Computed values

Crystal & Space group & Case & Theory & Remark & Result \\
\hline
tetragonal intermetallic Fe3Co2Mn & No. 123 & at the lattice parameters of Fe3Co2Pt & GGA-PBE & doubtful & spin polarization P close to the Fermi level -17.72 % \\
orthorhombic intermetallic TiTaNbCo9 & No. 38 & - & r²SCAN & doubtful & spin polarization P close to the Fermi level -85.98 %; highest spin moment of any atom 1.179 Bohr magnetons \\